Simulation summary

8-formula-unit SrTiO$_{3}$ perovskite supercell with 4 Ca substituted for Sr, one quasi-random cell, (001) film at 0% biaxial strain, space group Pm by PBEsol (remark: not checked against measurements; for one orientation of the dopants) → mean in-plane stress (positive for tension) -0.7 GPa